Computed values

r2SCAN meta-GGA run on Pd8Zn2P (P4/mmm) finished: heat of formation = -0.43 eV/atom
r2SCAN meta-GGA run on Mo15Se19 (R-3c) finished: heat of formation = -0.58 eV/atom
r2SCAN meta-GGA run on Y5Fe2In4 (Pbam) finished: heat of formation = -0.37 eV/atom
r2SCAN meta-GGA run on CuTi4N3 (P63/mmc) finished: heat of formation = -1.47 eV/atom
r2SCAN meta-GGA run on Zr2PdPt5 (Pbam) finished: heat of formation = -1.07 eV/atom
r2SCAN meta-GGA run on NdPdGe2 (Cmcm) finished: heat of formation = -0.83 eV/atom
r²SCAN+rVV10 run on Y4Bi2AsP (P2/m) finished: heat of formation = -1.46 eV/atom
r²SCAN+rVV10 run on AgMnP2S6 (C2) finished: heat of formation = -0.45 eV/atom
r²SCAN+rVV10 run on LiAg2NbSe4 (P-42m) finished: heat of formation = -0.67 eV/atom
r²SCAN+rVV10 run on Rb2HoTmSe4 (P2/m) finished: heat of formation = -2.03 eV/atom
r2SCAN meta-GGA run on LiMgHf2Rh4 (R-3m) finished: heat of formation = -0.82 eV/atom
r2SCAN meta-GGA run on LaCu4Zn (F-43m) finished: heat of formation = -0.15 eV/atom
r2SCAN meta-GGA run on Zr2CuIn (P4/mmm) finished: heat of formation = -0.26 eV/atom
r2SCAN meta-GGA run on Zr3CuC (Cmcm) finished: heat of formation = -0.52 eV/atom
r2SCAN meta-GGA run on CuPt2Se4 (Fd-3m) finished: heat of formation = -0.35 eV/atom
r2SCAN meta-GGA run on SrB2O2(OH)4 (C2/c) finished: heat of formation = -2.07 eV/atom